{"formula": "cobalt(II) niobate", "sg": "P4_2/mnm", "xc": "rSCAN", "remark": "doubtful: it includes the strain energy of another functional's geometry", "formation energy from the elements [eV/atom]": -2.43}
{"formula": "ZrWN2", "sg": "P-6m2", "xc": "rSCAN", "remark": "doubtful: it includes the strain energy of another functional's geometry", "formation energy from the elements [eV/atom]": -0.91}
{"formula": "Sr2TiNbO6", "sg": "P4/mmm", "xc": "WC", "formation energy from the elements [eV/atom]": -3.23}
{"formula": "Sn5S4Se", "sg": "Immm", "xc": "GGA-PBE", "formation energy from the elements [eV/atom]": -0.40}
{"formula": "glaserite-type Na2BaMgP2O8", "sg": "P-3m1", "xc": "TPSS", "remark": "doubtful: it includes the strain energy of another functional's geometry", "formation energy from the elements [eV/atom]": -2.61}
{"formula": "CsRbMnCl4", "sg": "I4mm", "case": "spins ferromagnetic", "xc": "GGA-PBE", "formation energy from the elements [eV/atom]": -1.65}
{"formula": "Li4Mn3CoO8", "sg": "P2", "xc": "PBE+U", "formation energy from the elements [eV/atom]": -2.04}
{"formula": "ordered TiS0.5Se1.5", "case": "2D slab", "xc": "PET-OMAD-S (machine-learned potential)", "formation energy from the elements [eV/atom]": -1.18}
{"formula": "molybdenum(IV) telluride", "case": "2D slab", "xc": "GGA-PBE", "formation energy from the elements [eV/atom]": -0.27}
{"formula": "AuCuBrI", "sg": "P3m1", "xc": "PBE+D3(BJ)", "formation energy from the elements [eV/atom]": -0.15}
{"formula": "PtReSe2Te2", "sg": "Pm", "xc": "r²SCAN+rVV10", "formation energy from the elements [eV/atom]": -0.12}
{"formula": "HfSnSe2Te2", "sg": "P2/m", "xc": "rVV10", "formation energy from the elements [eV/atom]": -0.58}
{"formula": "ordered Mg2Ge0.5Sn0.5O4", "sg": "P3m1", "xc": "LAK", "remark": "doubtful: it includes the strain energy of another functional's geometry", "formation energy from the elements [eV/atom]": -2.45}
{"formula": "SnGe2Te3", "sg": "I4/mmm", "xc": "r²SCAN", "remark": "doubtful: it includes the strain energy of another functional's geometry", "formation energy from the elements [eV/atom]": -0.06}
{"formula": "Ti2P2As3I3", "sg": "Cm", "xc": "LDA", "formation energy from the elements [eV/atom]": -0.42}
{"formula": "Ruddlesden-Popper Eu3Ti2O7", "xc": "PBE+U", "formation energy from the elements [eV/atom]": -3.47}
{"formula": "Cd3Mg4O7", "sg": "Imm2", "xc": "LDA", "remark": "doubtful: it includes the strain energy of another functional's geometry", "formation energy from the elements [eV/atom]": -2.01}
{"formula": "ordered Ga0.25Al0.75As0.75P0.25", "sg": "R3m", "xc": "GGA-PBEsol", "formation energy from the elements [eV/atom]": -0.43}
{"formula": "ordered InP0.75As0.25", "sg": "Cm", "xc": "SevenNet-0 (machine-learned potential)", "formation energy from the elements [eV/atom]": -0.22}
{"formula": "Cd5MgTe6", "sg": "C2/m", "xc": "revTPSS", "remark": "doubtful: it includes the strain energy of another functional's geometry", "formation energy from the elements [eV/atom]": -0.36}
{"formula": "Fe4Co3Ni", "sg": "Cmmm", "xc": "GGA-PBE", "remark": "doubtful: it includes the strain energy of another functional's geometry", "formation energy from the elements [eV/atom]": -0.01}
{"formula": "CePrH4", "sg": "R-3m", "xc": "PET-OMat-S (machine-learned potential)", "formation energy from the elements [eV/atom]": -0.59}
{"formula": "SnPb3Se3Te", "sg": "Pm", "xc": "PET-OMAD-S (machine-learned potential)", "remark": "doubtful: it includes the strain energy of another functional's geometry", "formation energy from the elements [eV/atom]": -0.44}
{"formula": "TaCrAlC", "sg": "P63mc", "xc": "PET-OMat-S (machine-learned potential)", "formation energy from the elements [eV/atom]": -0.32}
{"formula": "KLaHf2O6", "sg": "Amm2", "xc": "GGA-PBEsol", "remark": "doubtful: it includes the strain energy of another functional's geometry", "formation energy from the elements [eV/atom]": -3.30}
{"formula": "ordered Hf0.25Zr0.5Ti0.25N", "sg": "Imm2", "xc": "vdW-DF2", "remark": "doubtful: it includes the strain energy of another functional's geometry", "formation energy from the elements [eV/atom]": -1.80}
{"formula": "Ge5Si", "sg": "P3m1", "xc": "LAK", "formation energy from the elements [eV/atom]": 0.02}
{"formula": "Co2Sn3O8", "sg": "R-3m", "xc": "PBE+U", "formation energy from the elements [eV/atom]": -1.44}
{"formula": "InScS3", "sg": "P63/mmc", "xc": "SevenNet-0 (machine-learned potential)", "formation energy from the elements [eV/atom]": -1.11}
{"formula": "Ti4S2Se3Te3", "sg": "P3m1", "xc": "vdW-DF-cx", "formation energy from the elements [eV/atom]": -1.15}
{"formula": "AgCu3O2", "sg": "R-3m", "xc": "r²SCAN+D4", "remark": "doubtful: it includes the strain energy of another functional's geometry", "formation energy from the elements [eV/atom]": -0.44}
{"formula": "CuZnO2", "sg": "P3m1", "xc": "MACE-MPA-0 (machine-learned potential)", "formation energy from the elements [eV/atom]": -1.06}